{"formula": "clean Cu2O(111) surface", "case": "C atom (in C13H17HfO; bonded to 3 C and Hf; one of 2 alike) of reacted Hf(MeCp)2Me(OMe) (split into C13H17HfO (on O) and CH3 (on Cu)), coverage 0.81 per nm²", "xc": "HSE06 ΔSCF on r²SCAN+rVV10 geometries", "remark": "not checked against measurements; another termination may be more stable; the surface is metastable, as it has a lower form; includes a rearrangement of the slab; other products may be lower; less sure, as electrons probably drifted into a level that the hole pulls down", "core-level C 1s binding-energy shift (relative to C bonded to 3 C and Hf in gaseous Hf(MeCp)2Me(OMe)) [eV]": 0.11}
{"formula": "pristine Co(0001)", "case": "C atom (bonded to 3 H and C) of intact adsorbed BuNH2, coverage 1.19 per nm²", "xc": "r²SCAN ΔSCF on r²SCAN+rVV10 geometries", "remark": "not checked against measurements; the hole is probably overscreened in this small cell", "core-level C 1s binding-energy shift (relative to C bonded to 3 H and C in gaseous BuNH2, after adding the adsorbate-free surface's work function) [eV]": -0.77, "final-state (screening) part of the C 1s shift (relative to C bonded to 3 H and C in gaseous BuNH2, after adding the adsorbate-free surface's work function) [eV]": -1.85}
{"formula": "clean 4H-SiC (11-20)", "case": "C atom (bonded to H and 2 C, and to Si of the surface) of intact adsorbed pyridine, coverage 0.93 per nm²", "xc": "PBEsol ΔSCF on r²SCAN+rVV10 geometries", "remark": "not checked against measurements", "core-level C 1s binding-energy shift (relative to C bonded to H and 2 C in gaseous pyridine, 1.39 and 1.39 Å from its heavy neighbours) [eV]": -1.46}
{"formula": "H:Si0.5Ge0.5(100)-(2×1) with both atoms of every dimer singly H-terminated", "case": "C atom (in C4H12NSi; bonded to 3 H and C; one of 2 alike) of the adsorbed product of the step Si-H* + SiH2(NEt2)2 → Si-SiH2(NEt2)* + HNEt2, coverage 0.82 per nm²", "xc": "HSE06 ΔSCF on r²SCAN+rVV10 geometries", "remark": "not checked against measurements; one random arrangement of the alloy; the product may have lower forms", "core-level C 1s binding-energy shift (relative to C bonded to 3 H and C in gaseous SiH2(NEt2)2) [eV]": -0.80}
{"formula": "fluorinated m-HfO2(001) with 7.6 bridging F/nm²", "case": "C atom (in C4F5; bonded to 2 C, and to O of the surface) of reacted hexafluorobutadiene (split into C4F5 (on Hf and O) and F (on Hf)), coverage 0.95 per nm²", "xc": "PBEsol ΔSCF on r²SCAN+rVV10 geometries", "remark": "not checked against measurements; one of several forms of this termination; the surface is metastable, as it has a lower form; other products may be lower", "core-level C 1s binding-energy shift (relative to C bonded to 2 C and F in gaseous C4F6) [eV]": -1.43}
{"formula": "nitrided SiO2 on the polar faces of 4H-SiC", "case": "C atom (bonded to 2 H at 1.08 to 1.10 Å and 2 Si at 1.94 to 1.98 Å; bonded to the added H; 0.7 Å into the amorphous SiO2 from the interface at the Si face (0001) of 4H-SiC) at interstitial H (charge 0; spin moment 1 μB; 1.1 Å into the amorphous SiO2 from the interface at the Si face (0001) of 4H-SiC) in a stack", "xc": "r²SCAN ΔSCF on HSE06 geometries", "remark": "atoms' shifts narrowly missed their lab check; one small model of the interface; the mean of any spin-split line; includes this model's interface dipole", "core-level C 1s binding-energy shift (relative to the mean line inside the 4H-SiC without the defect) [eV]": 0.16}
{"formula": "Ge(100)-(2×1) with two H atoms per dimer, one at each end", "case": "C atom (in C2H6In; bonded to 3 H and In; one of 2 alike) of the adsorbed product of the step Ge-H* + InMe3 → Ge-InMe2* + CH4, coverage 0.78 per nm²", "xc": "HSE06 ΔSCF on r²SCAN+rVV10 geometries", "remark": "not checked against measurements; the product may have lower forms", "core-level C 1s binding-energy shift (relative to C bonded to 3 H and In in gaseous InMe3) [eV]": -1.11}
{"formula": "hydroxylated anatase TiO2(001) slab with 4.7 terminally bound OH per nm² of surface", "case": "C atom (in C4H13N2OTi; bonded to 3 H and N; one of 4 alike) of the adsorbed product of the step O-Ti(NMe2)3* + OH → O-Ti(NMe2)2(OH)* + NMe2 (earlier: Ti(NMe2)4 binds at O-H and loses NMe2 as HNMe2), coverage 0.78 per nm²", "xc": "PBEsol ΔSCF on r²SCAN+rVV10 geometries", "remark": "not checked against measurements; the real surface's full reconstruction is left out; the product may have lower forms", "core-level C 1s binding-energy shift (relative to C bonded to 3 H and N in gaseous Ti(NMe2)4, a mean over 8 such atoms) [eV]": -0.34}
{"formula": "OH-terminated α-cristobalite SiO2(101) bearing 4.9 single Si–OH groups per square nanometer", "case": "C atom (in C4H9AlO; bonded to 2 H and Al) of the adsorbed product of the step O-AlMe(OiPr)* + H → O-Al(OiPr)(CH2)* + H2 (earlier: AlMe2(OiPr) monomer binds at O-H and loses Me as CH4), coverage 0.61 per nm²", "xc": "PBEsol ΔSCF on r²SCAN+rVV10 geometries", "remark": "not checked against measurements; the product may have lower forms; about the mean of a spin-split line", "core-level C 1s binding-energy shift (relative to C bonded to 3 H and Al in gaseous AlMe2(OiPr)) [eV]": 0.39}
{"formula": "bare diamond(100), with symmetric dimers (2×1)", "case": "C atom (in CH3O; bonded to 3 H and O) of reacted MeOH (split into CH3O (on C) and H (on C)), coverage 0.99 per nm²", "xc": "PBEsol ΔSCF on r²SCAN+rVV10 geometries", "remark": "not checked against measurements; other products may be lower", "core-level C 1s binding-energy shift (relative to C bonded to 3 H and O in gaseous MeOH) [eV]": -0.85}
{"formula": "Si(100)-(2×1) with two H atoms per dimer, one at each end", "case": "C atom (in C5H5; bonded to H and 2 C; one of 4 alike) of the adsorbed product of the step Si-H* + CoCp2 → Si-C5H5* + CoH(C5H5), coverage 0.85 per nm²", "xc": "r²SCAN ΔSCF on r²SCAN+rVV10 geometries", "remark": "not checked against measurements; the product may have lower forms", "core-level C 1s binding-energy shift (relative to C bonded to 4 H in gaseous CH4) [eV]": -2.09, "initial-state part of the C 1s shift (relative to C bonded to 4 H in gaseous CH4) [eV]": 0.88, "final-state (screening) part of the C 1s shift (relative to C bonded to 4 H in gaseous CH4) [eV]": -2.97}
{"formula": "bare monoclinic ZrO2(-111)", "case": "C atom (bonded to 3 H and C; one of 4 alike) of intact adsorbed SiH3(NiPr2), coverage 0.75 per nm²", "xc": "PBEsol ΔSCF on r²SCAN+rVV10 geometries", "remark": "not checked against measurements", "core-level C 1s binding-energy shift (relative to C bonded to 3 H and C in gaseous SiH3(NiPr2)) [eV]": -0.81}
{"formula": "pristine Rh(111)", "case": "C atom (bonded to H and 2 C, and to Rh of the surface; one of 4 alike) of intact adsorbed benzotriazole, coverage 1.01 per nm²", "xc": "RPBE ΔSCF on r²SCAN+rVV10 geometries", "remark": "not checked against measurements", "core-level C 1s binding-energy shift (relative to C bonded to H and 2 C in gaseous benzotriazole, a mean over 4 such atoms, after adding the adsorbate-free surface's work function) [eV]": -1.15}
{"formula": "distorted, bare (100) slab of cubic TaN", "case": "C atom (bonded to 3 H and Ga, and to Ta of the surface; one of 2 alike) of intact adsorbed GaMe3, coverage 0.65 per nm²", "xc": "RPBE ΔSCF on r²SCAN+rVV10 geometries", "remark": "not checked against measurements; the thin slab distorts; the surface is metastable, as it has a lower form; the slab is probably too thin, so it may be 0.4 eV off", "core-level C 1s binding-energy shift (relative to C bonded to 3 H and Ga in gaseous GaMe3, after adding the adsorbate-free surface's work function) [eV]": -1.60}
{"formula": "bare Cu(111)", "case": "C atom (in C2H6In; bonded to 3 H and In; one of 2 alike) of the adsorbed product of the step InMe3 → InMe2* + Me*, coverage 1.14 per nm²", "xc": "r²SCAN ΔSCF on r²SCAN+rVV10 geometries", "remark": "not checked against measurements; the product may have lower forms", "core-level C 1s binding-energy shift (relative to C bonded to 3 H and In in gaseous InMe3, after adding the adsorbate-free surface's work function) [eV]": -1.46, "initial-state part of the C 1s shift (relative to C bonded to 3 H and In in gaseous InMe3, after adding the adsorbate-free surface's work function) [eV]": 0.72, "final-state (screening) part of the C 1s shift (relative to C bonded to 3 H and In in gaseous InMe3, after adding the adsorbate-free surface's work function) [eV]": -2.18}
{"formula": "bare (0001)-oriented β-Si3N4 surface", "case": "C atom (in C4H10AlO; bonded to 3 H and C; one of 2 alike) of the adsorbed product of the step AlMe2(OiPr) → AlMe(OiPr)* + Me*, coverage 0.67 per nm²", "xc": "HSE06 ΔSCF on r²SCAN+rVV10 geometries", "remark": "not checked against measurements; the surface is metastable, as it has a lower form; the product may have lower forms", "core-level C 1s binding-energy shift (relative to C bonded to 3 H and C in gaseous AlMe2(OiPr)) [eV]": 0.32}
{"formula": "clean RuAl(110) surface", "case": "C atom (bonded to 3 H and C) of intact adsorbed Pt(MeCp)Me3, coverage 1.00 per nm²", "xc": "RPBE ΔSCF on r²SCAN+rVV10 geometries", "remark": "not checked against measurements; partly dissociated, with a bond stretched by over 18%; at best metastable, as a reacted form is lower", "core-level C 1s binding-energy shift (relative to C bonded to 3 H and C in gaseous Pt(MeCp)Me3, after adding the adsorbate-free surface's work function) [eV]": -1.68}
{"formula": "hydroxylated hexagonal La2O3(0001) with a surface OH concentration of 10.0 × 10¹⁴ cm⁻²", "case": "C atom (in C6H16N2Zr; bonded to 2 H, N and C; one of 2 alike) of the adsorbed product of the step O-H* + O-Zr(NEtMe)3* → (O)2Zr(NEtMe)2* + HNEtMe (earlier: Zr(NEtMe)4 binds at O-H and loses NEtMe as HNEtMe), coverage 0.83 per nm²", "xc": "HSE06 ΔSCF on r²SCAN+rVV10 geometries", "remark": "not checked against measurements; one of several forms of this termination; the surface is metastable, as it has a lower form; the product may have lower forms; a little less sure, as it converged slowly", "core-level C 1s binding-energy shift (relative to C bonded to 2 H, N and C in gaseous Zr(NEtMe)4) [eV]": -1.64}
{"formula": "Mo(110), with half a layer of O in threefold hollows (2×1)", "case": "C atom (in C3H7O; bonded to H, O and 2 C) of reacted Ti(OiPr)4 (split into C9H21O3Ti (on Mo and O) and C3H7O (on Mo)), coverage 0.55 per nm²", "xc": "r²SCAN ΔSCF on r²SCAN+rVV10 geometries", "remark": "not checked against measurements; other products may be lower", "core-level C 1s binding-energy shift (relative to C bonded to H, O and 2 C in gaseous Ti(OiPr)4, after adding the adsorbate-free surface's work function) [eV]": -0.47, "initial-state part of the C 1s shift (relative to C bonded to H, O and 2 C in gaseous Ti(OiPr)4, after adding the adsorbate-free surface's work function) [eV]": 1.46, "final-state (screening) part of the C 1s shift (relative to C bonded to H, O and 2 C in gaseous Ti(OiPr)4, after adding the adsorbate-free surface's work function) [eV]": -1.93}
{"formula": "wurtzite AlN", "case": "complex formed by a substitutional C impurity at the N site and a substitutional C impurity at the N site, charge 0, atom: C with 4 Al at 1.94 to 2.13 Å, part of the defect", "xc": "r²SCAN ΔSCF", "remark": "such values missed their lab check; less sure, as charge may have moved towards the hole", "core-level C 1s binding-energy shift (relative to C on N's site at charge -1) [eV]": 2.34, "final-state (screening) part of the C 1s shift (relative to C on N's site at charge -1) [eV]": -0.65}
{"formula": "pristine Ru(0001)", "case": "C atom (bonded to 3 H and C; one of 4 alike) of intact adsorbed SiH2(NEt2)2, coverage 0.63 per nm²", "xc": "RPBE ΔSCF on r²SCAN+rVV10 geometries", "remark": "not checked against measurements; at best metastable, as a reacted form is lower", "core-level C 1s binding-energy shift (relative to C bonded to 3 H and C in gaseous SiH2(NEt2)2, after adding the adsorbate-free surface's work function) [eV]": -1.10}
{"formula": "NiSi(010) (clean surface, Pnma indexing, b = shortest axis)", "case": "C atom (bonded to 2 H and 2 C) of intact adsorbed CpH, coverage 0.89 per nm²", "xc": "r²SCAN ΔSCF on r²SCAN+rVV10 geometries", "remark": "not checked against measurements; the thin slab distorts; the surface is metastable, as it has a lower form", "core-level C 1s binding-energy shift (relative to C bonded to 2 H and 2 C in gaseous CpH, after adding the adsorbate-free surface's work function) [eV]": -1.76, "initial-state part of the C 1s shift (relative to C bonded to 2 H and 2 C in gaseous CpH, after adding the adsorbate-free surface's work function) [eV]": 0.81, "final-state (screening) part of the C 1s shift (relative to C bonded to 2 H and 2 C in gaseous CpH, after adding the adsorbate-free surface's work function) [eV]": -2.57}
{"formula": "Ta2O5 (amorphous, 4.7 surface OH per nm²)", "case": "C atom (in C7H12NOZr; bonded to 3 H and N; one of 2 alike) of the adsorbed product of the step O-Zr(C5H5)(NMe2)2* + H2O → O-Zr(C5H5)(NMe2)(OH)* + HNMe2 (earlier: ZrCp(NMe2)3 binds at O-H and loses NMe2 as HNMe2), coverage 0.79 per nm²", "xc": "HSE06 ΔSCF on r²SCAN+rVV10 geometries", "remark": "not checked against measurements; one small patch, and a learned potential made the glass; the surface is metastable, as it has a lower form; the product may have lower forms", "core-level C 1s binding-energy shift (relative to C bonded to 3 H and N in gaseous ZrCp(NMe2)3) [eV]": -0.31}
{"formula": "c-BN", "case": "complex formed by a substitutional C impurity at the B site and a substitutional Mg impurity at the B site, charge 0, atom: C with 4 N at 1.43 to 1.53 Å, part of the defect", "xc": "HSE06 ΔSCF on r²SCAN geometries", "remark": "such values missed their lab check", "core-level C 1s binding-energy shift (relative to C on N's site at charge -1) [eV]": 9.14}
{"formula": "O-covered Ir(111) (0.25 ML, fcc sites, 2×2)", "case": "C atom (bonded to 2 H and O, and to Ir of the surface) of intact adsorbed HCHO, coverage 0.98 per nm²", "xc": "RPBE ΔSCF on r²SCAN+rVV10 geometries", "remark": "not checked against measurements; at best metastable, as a reacted form is lower", "core-level C 1s binding-energy shift (relative to C bonded to 2 H and O in gaseous HCHO, after adding the adsorbate-free surface's work function) [eV]": -4.66}
{"formula": "clean α-Al2O3(1-102)", "case": "C atom (in C2H5S; bonded to 3 H and C) of reacted EtSH (split into C2H5S (on Al) and H (on O)), coverage 0.82 per nm²", "xc": "HSE06 ΔSCF on r²SCAN+rVV10 geometries", "remark": "not checked against measurements; other products may be lower", "core-level C 1s binding-energy shift (relative to C bonded to 3 H and C in gaseous EtSH) [eV]": -0.92}
{"formula": "bare Al(111)", "case": "C atom (in C4H10Ga; bonded to 2 H, C and Ga; one of 2 alike) of reacted GaEt3 (split into C4H10Ga (on Al) and C2H5 (on Al)), coverage 0.91 per nm²", "xc": "RPBE ΔSCF on r²SCAN+rVV10 geometries", "remark": "not checked against measurements; other products may be lower", "core-level C 1s binding-energy shift (relative to C bonded to 2 H, C and Ga in gaseous GaEt3, after adding the adsorbate-free surface's work function) [eV]": -1.88}
{"formula": "pristine Pt(111)", "case": "C atom (in CO; bonded to O, and to 3 Pt of the surface; one of 2 alike) of the adsorbed product of the step Co(C5H5)(CO)* → Co(C5H5)* + CO* (earlier: CoCp(CO)2 dissociates at its bond to CO), coverage 0.94 per nm²", "xc": "PBEsol ΔSCF on r²SCAN+rVV10 geometries", "remark": "not checked against measurements; the program warned about the relaxation's electronic state; the product may have lower forms", "core-level C 1s binding-energy shift (relative to C bonded to O and Co in gaseous CoCp(CO)2, after adding the adsorbate-free surface's work function) [eV]": -1.14}
{"formula": "fluorinated bixbyite Y2O3(111) with a bridging fluorine density of 3.1 × 10¹⁴ cm⁻²", "case": "C atom (in C5HF6O2; bonded to O and 2 C; one of 2 alike) of reacted hexafluoroacetylacetone (enol) (split into C5HF6O2 (on Y) and H (on O)), coverage 0.52 per nm²", "xc": "r²SCAN ΔSCF on r²SCAN+rVV10 geometries", "remark": "not checked against measurements; other products may be lower; less sure, as electrons probably drifted into a level that the hole pulls down", "core-level C 1s binding-energy shift (relative to C bonded to O and 2 C in gaseous Hhfac, a mean over 2 such atoms) [eV]": -1.90, "final-state (screening) part of the C 1s shift (relative to C bonded to O and 2 C in gaseous Hhfac, a mean over 2 such atoms) [eV]": -1.42}
{"formula": "clean TiN(100) surface", "case": "C atom (bonded to H and 2 C; one of 3 alike) of intact adsorbed (benzene)(1,3-cyclohexadiene)ruthenium, coverage 0.86 per nm²", "xc": "RPBE ΔSCF on r²SCAN+rVV10 geometries", "remark": "not checked against measurements; partly dissociated, with a bond stretched by over 18%", "core-level C 1s binding-energy shift (relative to C bonded to H, 2 C and Ru in gaseous Ru(C6H6)(chd), a mean over 6 such atoms, after adding the adsorbate-free surface's work function) [eV]": -3.37}
{"formula": "bare (010)-oriented β-Ga2O3 surface", "case": "C atom (in C2H6N; bonded to 3 H and N; one of 2 alike) of reacted SiMe2(NMe2)2 (split into C4H12NSi (on Ga and O) and C2H6N (on Ga)), coverage 0.73 per nm²", "xc": "HSE06 ΔSCF on r²SCAN+rVV10 geometries", "remark": "not checked against measurements; the surface is metastable, as it has a lower form; other products may be lower", "core-level C 1s binding-energy shift (relative to C bonded to 3 H and N in gaseous SiMe2(NMe2)2) [eV]": 0.24}
{"formula": "bare GaAs(110)", "case": "C atom (bonded to 3 F and C; C-F 1.33 to 1.36 Å, C-C 1.53 Å) of intact adsorbed hexafluoroacetylacetone (enol), coverage 0.74 per nm²", "xc": "HSE06 ΔSCF on r²SCAN+rVV10 geometries", "remark": "not checked against measurements; less sure, as electrons probably drifted into a level that the hole pulls down", "core-level C 1s binding-energy shift (relative to C bonded to 3 F and C in gaseous Hhfac, 1.34, 1.34, 1.34 and 1.52 Å from its heavy neighbours) [eV]": -2.35}